a shorted capacitor of wurtzite Al0.67Sc0.33N (0001) between Mo(110) electrodes, 8 cation planes thick, ordered alloy with zigzag chains of the rarer cation, bcc Mo strained to fit the film, single domain, with Ti in place of the metal of the electrode's first plane at its top interface
functional: PBEsol on r2SCAN+rVV10 geometries
remark: not checked against measurements; an interface reacted; such voltages were far off in lab checks, mostly with the wrong sign
internal bias voltage at zero displacement field (top minus bottom electron barrier height): -0.50 V

a shorted capacitor of polar (Pca21) Hf0.5Zr0.5O2 (001) between W(110) electrodes, 8 cation planes thick, ordered alloy, bcc W strained to fit the film, abrupt single-domain model, polarization counted from cubic fluorite, with Hf in place of all the outermost cations at its top interface
functional: r2SCAN+rVV10
remark: not checked against measurements; such voltages were far off in lab checks, mostly with the wrong sign
internal bias voltage at zero displacement field (top minus bottom electron barrier height): -0.05 V

a shorted capacitor of polar (Pca21) Hf0.5Zr0.5O2 (001) between Ti-ended TiN(111) electrodes, 8 cation planes thick, ordered alloy, rock-salt TiN strained to fit the film, abrupt single-domain model, polarization counted from cubic fluorite, with Y in place of all the outermost cations and 1/2 O removed for each outermost cation at its top interface
functional: PBEsol on r2SCAN+rVV10 geometries
remark: not checked against measurements; such voltages were far off in lab checks, mostly with the wrong sign
internal bias voltage at zero displacement field (top minus bottom electron barrier height): 0.66 V